GST225 (P3m1) by r2SCAN meta-GGA => mass density 6.07 g cm⁻³, crystal binding energy relative to isolated atoms 2.76 eV/atom; vs measured: Ge2Sb2Te5 (trigonal, P-3m1): density 6.35 g/cm³ (single crystal, X-ray density)
LaNi5Ge3 (Cmcm) by r2SCAN meta-GGA => mass density 8.08 g cm⁻³, ΔE vs. competing phases -20 meV per atom, crystal binding energy relative to isolated atoms 4.83 eV/atom, DOS(E_F) 0.54 per eV per atom